r2SCAN gives Sn incorporated on the Ga sublattice (next to 8 Ga, 2 Mg and 2 Zn) in tetragonal ordered Mg0.5Zn0.5Ga3 in No. 123 (1 out of 24) (remark: doubtful) a substitution energy of 0.30 eV.

PBEsol gives B incorporated on the Si sublattice (site 1 of 2) in rhombohedral CuInSi2O6 in No. 146 (1 out of 8) a substitution energy of 3.04 eV.